First-principles data

An atomically thin sheet of VWSe₂Te₂ (+3% uniaxial strain along a shortest lattice vector) was studied in r2SCAN+rVV10 (remark: doubtful), where its E_vac − EF equals 4.89 eV.
Within r2SCAN, an atomically thin sheet of SnHfSe₄ is found to have an E_vac − EF of 6.17 eV.
Within PBEsol, a sheet of GeBiSbSe4 (remark: doubtful) is found to have an E_vac − EF of 5.60 eV.
Within LDA, an atomically thin sheet of carbon (C) (-1% biaxial strain in its plane) is found to have an E_vac − EF of 4.58 eV.
Within PBE, an atomically thin sheet of ZrYCl₂ (+1.2% biaxial strain in its plane) (remark: doubtful) is found to have an E_vac − EF of 4.86 eV.
An atomically thin sheet of tantalum(IV) sulfide (TaS₂) (+3% biaxial strain in its plane) was studied in PBEsol, where its E_vac − EF equals 5.14 eV.
An atomically thin sheet of copper(II) telluride (CuTe) (+1% biaxial strain in its plane) was studied in PBEsol, where its E_vac − EF equals 4.49 eV.
An atomically thin sheet of VTiS₄ (on the lattice of HfVS4) was studied in PBE, where its E_vac − EF equals 5.95 eV.
Within r2SCAN, an atomically thin sheet of CuSnO₂ (remark: doubtful) is found to have an E_vac − EF of 5.38 eV.
Within PBEsol, an atomically thin sheet of SnPbGeTe₄ (+1.6% biaxial strain in its plane) (remark: doubtful) is found to have an E_vac − EF of 5.21 eV.
An atomically thin sheet of MoReO₆ was studied in PBEsol (remark: doubtful), where its E_vac − EF equals 6.53 eV.
A sheet of TiSe2 was studied in PBEsol, where its E_vac − EF equals 5.35 eV.
Within PBEsol, a sheet of ReSTe (on the lattice of WSTe) (remark: doubtful) is found to have an E_vac − EF of 3.88 eV.
An atomically thin sheet of iron thiogallate (FeGa₂S₄) was studied in PBE (remark: not the ground state), where its E_vac − EF equals 4.12 eV.
Within PBE, an atomically thin sheet of WNbS₄ (+3% biaxial strain in its plane) is found to have an E_vac − EF of 5.99 eV.
Within PBE, an atomically thin sheet of HfPbNP (+1.5% biaxial strain in its plane) (remark: doubtful) is found to have an E_vac − EF of 4.49 eV.
An atomically thin sheet of WNb₃S₄Se₄ (+2% uniaxial strain in its plane, at right angles to a shortest lattice vector) was studied in PBE (remark: doubtful), where its E_vac − EF equals 5.50 eV.
An atomically thin sheet of GaAgSSe (on the lattice of InGaSSe) was studied in r2SCAN (remark: doubtful), where its E_vac − EF equals 5.00 eV.
Within PBE, an atomically thin sheet of vanadium(III) chloride (VCl₃) is found to have an E_vac − EF of 5.84 eV.
Within r2SCAN, an atomically thin sheet of SnTiS₂Se₂ is found to have an E_vac − EF of 6.18 eV.
An atomically thin sheet of SnNbS₄ was studied in PBE, where its E_vac − EF equals 5.83 eV.
Within LDA, a sheet of SnZrSe2Te2 is found to have an E_vac − EF of 5.78 eV.
A sheet of WNbS2Te2 was studied in PBE (remark: doubtful), where its E_vac − EF equals 4.76 eV.
Within r2SCAN, an atomically thin sheet of ReWS₄ (+2% uniaxial strain in its plane, at right angles to a shortest lattice vector) is found to have an E_vac − EF of 4.55 eV.
A sheet of Mn4Se3Te (+0.75% uniaxial strain along a shortest lattice vector) was studied in WC (remark: doubtful), where its E_vac − EF equals 4.07 eV.
Within LDA, an atomically thin sheet of HfGe₃Se₆S₂ is found to have an E_vac − EF of 6.03 eV.
A sheet of TaSnSe4 (-1% biaxial strain in its plane) was studied in AM05, where its E_vac − EF equals 5.24 eV.
Within WC, an atomically thin sheet of ordered Hf₀.₅Zr₀.₅TeSe (+1.6% biaxial strain in its plane) is found to have an E_vac − EF of 4.91 eV.
A sheet of WNbS3Se (-0.75% uniaxial strain in its plane, at right angles to a shortest lattice vector) was studied in PBE (remark: doubtful), where its E_vac − EF equals 5.81 eV.
Within PBEsol, a sheet of MoReS4 (+3% biaxial strain in its plane) is found to have an E_vac − EF of 4.42 eV.
Within LDA, an atomically thin sheet of NbTaPdTe₆ is found to have an E_vac − EF of 4.79 eV.
A sheet of MoPtS4 was studied in PBE, where its E_vac − EF equals 5.15 eV.